crystal	space group	system	functional	remark	residual resistivity increase per at.% of defects, dilute limit [μΩ cm per at.%]
cubic CoSi2	Fm-3m	Zr on Si's site near Si on Co's site	LAK + defect scattering theory	not checked against measurements	18.3